DFT results

crystal, functional, result
Ba2ZnN2(001)/Ba3P4(010) junction, r2SCAN+rVV10 with HSE06 band edges, valence offset (film less substrate) 0.561 eV; conduction offset (film less substrate) 0.674 eV
FeAl6(111) grown on osmium monosilicide (110), r2SCAN+rVV10, shortest distance across 2.31 Å; interface dipole -1.03 eV